First-principles data

InP0.25As0.75/indium phosphide heterostructure (substrate: InP(001)) by HSE06 + spin-orbit coupling -> barrier height for electrons going from InP0.25As0.75 to InP 0.352 eV, barrier height for holes going from InP0.25As0.75 to InP 0.462 eV, calculated band gap Eg of InP0.25As0.75 0.570 eV, calculated band gap Eg of InP 1.384 eV
amorphous Zr0.8Hf0.2O1.22N0.52 on Ge by DFT (r2SCAN) (remark: a learned potential made the glass; this method failed its lab check) -> density ρ of the insulating film 6.119 g/cm³, insulator's high-frequency relative permittivity ε∞ 5.375